Simulation summary

- Sc2Ag2S3Se in C2, monoclinic: PET-MAD-S 1.6 (machine-learned potential) volume 25.0 Å³ per atom
- CsCl-type AlIr, -2.25% [001] uniaxial strain: r2SCAN volume 13.3 Å³ per atom
- GaRhCuTi in F-43m, cubic: SOGGA volume 13.5 Å³ per atom
- Cu7Si in Fm-3m, -1% uniaxial strain along [110]: r²SCAN+rVV10 volume 11.3 Å³ per atom
- YTlTe2 in R3m, rhombohedral: LDA volume 32.4 Å³ per atom
- TiZrS3Se in Cm, monoclinic: LDA volume 19.9 Å³ per atom
- NiPtMoW in Pmmm, orthorhombic: r2SCAN volume 14.2 Å³ per atom
- ZnMg3O4 in P4/mmm, tetragonal, -4.5% [100] uniaxial strain: PBEsol volume 9.2 Å³ per atom
- AuCuCs2Cl6 in I4/mmm, tetragonal: HSE06 volume 30.6 Å³ per atom
- BiLaBa2O6 in Fm-3m, cubic: HSE06 volume 17.1 Å³ per atom
- La6Tl4AlGa in C2/m: HSE03 volume 30.2 Å³ per atom
- Na6OTe2 in Fm-3m, cubic: r2SCAN volume 24.8 Å³ per atom